Calculated properties

La-doped wurtzite AlN with La on 16.7% of cation sites ((0001) film at +1% biaxial strain, one quasi-random Al40La8N48 cell) was studied in LDA (remark: not checked against measurements), where its lattice constant a equals 3.257 Å and its lattice constant c equals 5.109 Å. An O atom (bonded to 1 In, 1 Ga and 1 Zn; 2.75 Å from the defect) at interstitial H (charge +1; as a hydroxyl; nearest metals In at 2.6 Å, Ga at 2.6 Å, In at 3.0 Å, Ga at 3.0 Å and Zn at 3.5 Å) in low-density amorphous structure of InGaZnO4 at 5.53 grams per cubic centimetre was studied in r2SCAN (remark: not checked against measurements; a learned potential made the glass; includes a lasting rearrangement of the glass; without the cell's charged background, about 0.2 eV higher per unit of positive charge; with the core hole its sign may differ), where its initial-state contribution to the O 1s binding energy shift from the average over O atoms in the defect-free film equals 0.05 eV and its O 1s binding energy shift in the initial-state approximation, relative to the same atom without the defect equals 0.18 eV. Rh(CH2CHCH2)3(a) → Rh(CH2CHCH2)2(CH2CHCH)(a) + H(a) on the Rh(111) surface with a preadsorbed hydrogen density of 12.7 atoms/nm² (1.57 nm² cell) was studied in RPBE//rev-vdW-DF2 (remark: the reactant is unbound in this method, so this means little), where its reaction barrier measured from the adsorbed reactant equals 0.68 eV. the reaction PhEt* + O* → cyclo[C(CHCH3)CHCHCHCHCH]* + OH* on Ru(10-11) (PhEt: ethylbenzene) was studied in optB88-vdW//rev-vdW-DF2 (remark: not checked against measurements), where its reaction energy at infinite separation of the adsorbed species equals -0.08 eV. Within TASK, a •N≡Ga3 center near the Si3N4 interface with polar Al0.25Ga0.75N surfaces (1.0 Å into the Al0.25Ga0.75N from interface 2, the N face, (000-1), of Al0.25Ga0.75N against Si3N4) (remark: one site in one model; shallow levels aren't counted) is found to have an equilibrium trap charge state with the Fermi level at E_v of Al0.25Ga0.75N of 0.00 e and a thermodynamically stable charge state at E_F = E_CBM in Al0.25Ga0.75N of -1 e. the reaction CHNH2* → CHNH* + H* on Si-terminated tetragonal MoSi2(112) was studied in r²SCAN+rVV10//rev-vdW-DF2 (remark: not checked against measurements; the surface itself rearranges), where its reaction energy at infinite separation of the adsorbed species equals -0.29 eV. An O atom (in CHO; bonded to C, and to Ir of the surface) of reacted HCHO (split into CHO (on Ir and O) and H (on Ir)) on 0.25 ML O(fcc)/Ir(111)-(2×2) (coverage 0.98 per nm²) was studied in RPBE ΔSCF on r²SCAN+rVV10 geometries (remark: other products may be lower), where its BE(O 1s) relative to the Fermi edge with single-line experimental calibration equals 531.46 eV. the gas-phase reaction Sc(Me-amd)3 → Sc(CH3NC(CH2)NCH3)(Me-amd) + HMe-amd (HMe-amd: N,N'-dimethylacetamidine, Me-amd: N,N'-dimethylacetamidinate) was studied in optB88-vdW//PBE0-D3(BJ) (remark: the same calculation in ωB97M-V missed its lab check on main-group barriers; the saddle lies below the separated products), where its enthalpy barrier at 298 K for one step equals 148.8 kJ/mol. BF3 adsorbed on bare anatase TiO2(101) (coverage 0.86 per nm², intact) was studied in r²SCAN+rVV10, where its shortest interfacial F-Ti bond, adsorbate F to substrate Ti equals 2.03 Å, its shortest interfacial B-O bond, adsorbate B to substrate O equals 1.48 Å and its largest adsorption-induced change in B-F bond length equals 0.230 Å. The reaction Ge2H6 → Ge2H5* + H* (with the H going to the surface's O, opening one of the surface's Si-O bonds) on dehydrated amorphous SiO2 with 1.4 free OH groups per nm² and strained, exposed Si atoms (1.45 nm² cell) was studied in ωB97M-V//r²SCAN+rVV10 (remark: r2SCAN+rVV10 missed its lab check on barriers; one patch of a glass that a learned potential made; the slab has a lower form), where its activation barrier relative to the adsorbed state equals 1.63 eV and its apparent activation energy relative to the separated reactants equals 1.04 eV. Within HSE06, H_i defect in amorphous In-Zn oxide, cation ratio In:Zn = 1:2 (mean over 7 sites with 1 In + 1 Zn around the site) (remark: a learned potential made the glass; probably too shallow; leaves out levels buried in the valence band; some of its traps are shallow in r2SCAN, and may ionise in a larger cell) is found to have a filled Kohn-Sham level of H relative to the conduction band minimum, charge -1 of -1.60 eV. gaseous tBuNH2 (name: tert-butylamine) was studied in CCSD(T)//ωB97X-D3(BJ), where its IE_v equals 9.37 eV and its adiabatic ionization energy equals 8.63 eV. AlH(CH3)Cl on the Al/Sc-terminated (111) surface of Al3Sc was studied in detailed balance with unit sticking on rev-vdW-DF2 (remark: this method missed its lab check on binding energies; some starts fell apart, so it may be short-lived), where its log₁₀ of the desorption rate coefficient in s⁻¹ at 200 °C equals -0.2, its log₁₀ of the desorption rate coefficient in s⁻¹ at 300 °C equals 2.8 and its log₁₀ of the desorption rate coefficient in s⁻¹ at 400 °C equals 4.9. Ge incorporated on the N sublattice in aluminum nitride (AlN) (charge +1, spin 1, about Cs symmetry, nucleus: Ge with 4 Al at 2.28 to 2.42 Å, part of the defect and with the most spin) was studied in HSE06, where its germanium-73 quadrupole coupling constant (QCC) equals 140 MHz, its electric field gradient asymmetry parameter equals 0.01, its net unpaired spin inside the atomic Voronoi polyhedron equals 0.933 electrons, its PAW-sphere s spin population of the atom equals 0.014 electrons, its p-orbital spin population in the atom's PAW sphere equals 0.628 electrons and its atomic d spin population ρ_d (PAW sphere) equals 0.003 electrons. An S atom (in F2S; bonded to 2 F, and to O of the surface) of reacted SF4 (split into F2OS (with O from the slab, with no bond to the surface), HF (with H from the slab, with no bond to the surface) and F (on Al)) on a-Al2O3 functionalized with OH at 7.2 groups/nm² (coverage 0.90 per nm²) was studied in HSE06 ΔSCF on r²SCAN+rVV10 geometries (remark: not checked against measurements; one small patch, and a learned potential made the glass; the surface is metastable, as it has a lower form; other products may be lower; less sure, as electrons probably drifted into a level that the hole pulls down), where its sulfur 2p3/2 core-electron binding energy shift (ΔCEBE) from S bonded to 4 F in gaseous SF4 equals -3.26 eV. Al_i in a-SiCN:H ([H] = 21 at.%) (charge 0, mean over cells' lowest sites) was studied in r2SCAN (remark: not checked against measurements; the glass is a bond-switching model; the guest binds to a flaw of the glass in some cells; an electronic state is unsure), where its solution energy referenced to bulk Al equals -2.21 eV and its solution energy relative to an isolated Al atom equals -5.80 eV. gaseous Al(C5Me5)Me (name: methyl(pentamethylcyclopentadienyl)aluminium) was studied in ωB97M-V//ωB97X-D3(BJ), where its energy of the optimised cation relative to the vertically ionised molecule equals -1.02 eV and its ΔE_relax of the anion (neutral geometry → rearranged minimum) equals -0.55 eV. the gas-phase ion-pair formation e⁻ + In(iPr)2 → In(iPr)⁺ + iPr⁻ + e⁻ was studied in B2GP-PLYP-D3(BJ)//ωB97X-D3(BJ) (remark: not checked against measurements), where its thermochemical onset at 0 K equals 7.62 eV. NiAs-type rhodium monotelluride was studied in TASK (remark: not checked against measurements), where its total Fermi surface area, summed over both spins equals 29.5 Å⁻², its Fermi velocity averaged over the Fermi surface equals 7.24 ×10⁵ m/s and its Fermi-level DOS per atom equals 0.561 states/(eV atom). a substrate-free HfO2 film with a thickness of 6 cation layers, cut parallel to the (100) plane of the polar Pca21 crystal (polar axis c, 1×2 cell, bare, doped with 2 N for O and 1 O vacancy per 51 Å² cell, dopants in the outermost cation layer) was studied in PBEsol on r²SCAN+rVV10 geometries (remark: not checked against measurements; the doped film is only metastable), where its E_sol (NH3 in, H2O out) equals 2.582 eV per N and its doping-induced change in the vacuum level difference (dopant-side surface minus opposite surface) equals -0.27 eV. the gas-phase addition reaction of RuO4 with SiH4 giving RuO2(SiH3O)(OH) was studied in ωB97M-V//ωB97X-D3(BJ), where its Eckart-barrier tunneling enhancement factor at the highest saddle point at 100 °C equals 1.3, its Eckart-barrier tunneling enhancement factor at the highest saddle point at 200 °C equals 1.2, its Eckart-barrier tunneling enhancement factor at the highest saddle point at 300 °C equals 1.1 and its Eckart-barrier tunneling enhancement factor at the highest saddle point at 400 °C equals 1.1. the gas-phase reaction P(OtBu)3 → P(OH)(OtBu)2 + Me2C=CH2 was studied in r²SCAN-D4//PBE0-D3(BJ) (remark: not checked against measurements), where its ΔH(298 K) of reaction equals 58.5 kJ/mol. Interstitial H next to interstitial N in wurtzite GaN [P63mc] (charge 0, C1 symmetry, local vibrational mode: the 6th highest of 8, mostly of atoms other than the defect's H and N) was studied in r2SCAN (remark: may lie within the host's longitudinal optical band), where its harmonic frequency ω equals 755 1/cm. the aqueous cleavage of the Si-O bond of Si(OH)2(O⁻)-OSiH3 (a cluster model of SiO2 in an alkali) by HF2⁻ (3 further explicit waters, etchant at 1 mol/L, associative path) was studied in r²SCAN-D4/SMD//B3LYP-D4 (remark: this method missed its lab check; continuum solvation is poor at so high a charge), where its activation free energy at 25 °C (largest rise from the reactants or any earlier minimum) equals 57.6 kJ/mol and its base-10 logarithm of the per-bond Eyring rate in s⁻¹ at 25 °C and an etchant concentration of 1 mol L⁻¹ equals 2.7. Within RPBE//rev-vdW-DF2, the reaction 2 NiCp2(g) + SiCl4(g) + 4 H2(g) → Ni2Si(s) + 4 CpH(g) + 4 HCl(g) (remark: this method missed its lab check, putting depositions too far uphill) is found to have a ZPE-uncorrected reaction energy (electronic energies only) of -0.71 eV, a ΔG_rxn (200 °C, each gas at 1 bar) of -1.48 eV, a ΔG_rxn (300 °C, each gas at 1 bar) of -1.70 eV and a ΔG_rxn (400 °C, each gas at 1 bar) of -1.90 eV. substitutional N at the O site in amorphous Ga2O3 (at an O site originally bonded to Ga at 1.84 Å, Ga at 1.84 Å, Ga at 1.91 Å, Fermi level at the conduction band minimum, against ½N2 and ½O2) was studied in HISS (remark: a learned potential made the glass; not checked against measurements, and a related check on crystals missed; a single hole may be bound too weakly; one site in one model; may include the glass's own relaxation), where its defect formation energy E^f[X^q] for q = 0 equals 4.32 eV. The type-B ledge (close-packed, with a triangular microfacet as its riser) on the (111)-oriented surface of copper (Cu) [Fm-3m, cubic] (unreconstructed, one layer high, from the vicinal (553) surface with terraces 9.5 Å wide, for the Cu atom with 7 neighbours within 3.03 Å) was studied in PBEsol, where its displacement Δz from the ideal bulk site along the outward normal of the vicinal surface equals -0.12 Å, its mean bond strain with respect to the bulk crystal equals -1.8 % and its occupied d-band center relative to the Fermi level equals -2.43 eV. Within ωB97M-V//PBE0-D3(BJ), the gas-phase reaction Hdmap → CH3NCH2CH(CH3)OH + CH3 (Hdmap: 1-dimethylamino-2-propanol) (remark: not checked against measurements) is found to have an enthalpy change for the reaction at 298 K of 324.9 kJ/mol. Within PBEsol, polar orthorhombic (Pca21) ZrO2 with Be on 3.12% of the cation sites and compensating vacancies on 1.56% of the O sites ((001) film at +2% biaxial strain, one quasi-random Zr31BeO63 cell) (remark: not checked against measurements) is found to have a mean static dielectric constant at fixed strain of 29.8, a static dielectric constant perpendicular to the film plane at constant strain of 32.1, a mean optical dielectric constant of 5.40, an ε_11^S (static, a = long axis) of 24.0, an ε_22(0), electronic plus ionic, at fixed strain of 33.3 and a static dielectric constant parallel to the polarization axis c at constant strain of 32.1. Within PBEsol ΔSCF on r²SCAN geometries, a substitutional Al dopant in silicon (Si) (charge -1, atom: Si with 3 Si at 2.34 Å and 1 Al at 2.41 Å, 2.4 Å from the defect) (remark: such values missed their lab check; one k-point can split like atoms by about 0.3 eV; the frozen core may make Si's shifts 10 to 20% too large) is found to have an E_B(Si 2p) − E_B(Si 2p, perfect crystal) of -0.78 eV. Within PBE0-D3(BJ)//ωB97X-D3(BJ), the gas-phase dissociative ionization e⁻ + Hf(OMe)2 → Hf(OMe)⁺ + OCH3 + 2 e⁻ (remark: not checked against measurements) is found to have a thermochemical onset at 0 K of 11.09 eV. The reaction [C5H4N]* + Mo(cht)(CO)3 → [C5H4N]Mo(cht)(CO)2* + CO (Mo(cht)(CO)3 = tricarbonyl(cycloheptatriene)molybdenum) at a full inhibitor layer of pyridine (bound by pyridine → C5H4N* + ½ H2; 4.6 per nm²) on bare (110) face of molybdenum (1.54 nm² cell, gas at 10 Pa) was studied in transition-state theory on optB88-vdW//r²SCAN+rVV10 (remark: not checked against measurements; a higher saddle may lie on the way; a spectator ligand has slipped on or left its metal; from a constrained structure, not a true saddle; with estimated vibrations), where its lg(r_net / s⁻¹) per site, competing pathways excluded, T = 150 °C equals -53.3, its lg(r_net / s⁻¹) per site, competing pathways excluded, T = 250 °C equals -43.9 and its lg(r_net / s⁻¹) per site, competing pathways excluded, T = 350 °C equals -37.4.